Formula & Symmetry & Theory & Formation enthalpy [eV/atom] & observed \\
\hline
Cu2MgIn2S5 & Cm & DFT-HSE06 & -0.8 & - \\
AcPdSi & P63/mmc & DFT-r2SCAN & -0.9 & - \\
CrCd7Si8As4P12 & P1 & r²SCANh & -0.3 & - \\
W5CdB18 & P3m1 & DFT-r2SCAN & -0.1 & - \\
Al7Ti8SbN16 & P-1 & DFT-r2SCAN & -1.3 & - \\
Pb9As4S15 & R3m & r²SCAN+rVV10 & -0.5 & - \\
GaGeSb & P-3m1 & r²SCAN+rVV10 & -0.1 & - \\
Be8PbSi8Sb15 & C2 & DFT-PBEsol & 0.1 & - \\
Zn2GeSiN4 & Pmn21 & DFT-HSE06 & -0.5 & - \\
Cu2HgSiTe2Se2 & P1 & DFT-r2SCAN & -0.2 & - \\
Li16Ta15SbO48 & Cm & r²SCANh & -2.8 & - \\
LaPdSn & P63/mmc & DFT-r2SCAN & -0.9 & - \\
Sc3RhC4 & C2/m & DFT-r2SCAN & -0.6 & - \\
Nb3O & R-3c & DFT-r2SCAN & -1.0 & - \\
SrO3 & Aea2 & DFT-r2SCAN & -1.5 & - \\
La3AlSn3 & C2/m & DFT-r2SCAN & -0.8 & - \\
ZrRh7 & Fm-3m & DFT-r2SCAN & -0.4 & - \\
Cu2MgInSe4 & I-4 & DFT-r2SCAN & -0.7 & - \\
ThW2SiC & Cmcm & DFT-r2SCAN & -0.4 & - \\
Fe5Si3 & P63/mcm & r²SCAN+rVV10 & -0.3 & formation enthalpy -245 kJ/mol, or -0.317 eV/atom (298 K) \\
SrSn2P2 & R-3m & r²SCAN+rVV10 & -0.6 & - \\
Sr4Nb3O10 & P21/c & r²SCAN+rVV10 & -3.1 & - \\
Cs2K4Zn2O5 & P42/mnm & DFT-r2SCAN & -1.4 & - \\
Cu8Be15Ga8BTe32 & P-4 & HSEsol & -0.4 & - \\